Computed values

Task: estimate the DFT (PBE) result for WO₂ in P2₁/c, #14.
Answer: mean W–neighbor distance (7 nearest neighbors) 2.086 Å